Simulation summary

rock-salt YS (space group Fm-3m) was studied in PET-OMat-S (machine-learned potential) (remark: without LO-TO splitting), where its highest optical phonon frequency at Γ equals 282 cm^-1.
Within DFT-PBEsol, Al3N2As (space group I-4m2) (remark: without LO-TO splitting) is found to have a highest optical phonon frequency at Γ of 606 cm^-1.
Within SevenNet-l3i5+D3(BJ) (machine-learned potential), In6GaP7 (space group R3) (remark: without LO-TO splitting) is found to have a highest optical phonon frequency at Γ of 334 cm^-1.
KAuCl4 (space group C2/c) was studied in MACE-MPA-0 (machine-learned potential) (remark: without LO-TO splitting), where its highest optical phonon frequency at Γ equals 337 cm^-1.